{"formula": "TaNb2Ru5", "sg": "Pbam, orthorhombic", "case": "(100) slab, 5.4 Å thick", "xc": "DFT (LDA)", "work function Φ [eV]": 4.09}